[r²SCAN] amorphous InGaZnO4 generated with a cooling rate of 270 K/ps, In atom (bonded to 5 O; 3.60 Å from the defect) at an O vacancy (charge +2; the missing O was bonded to 1 In, 1 Ga and 2 Zn; nearest metals In at 2.4 Å, Zn at 2.4 Å, Ga at 2.6 Å, Zn at 3.0 Å and Zn at 3.2 Å) (remark: such values missed their lab check, which had only other elements; a learned potential made the glass; the sign means little, as η is near 1): C_Q(¹¹⁵In) = -207 MHz, EFG asymmetry parameter η = 1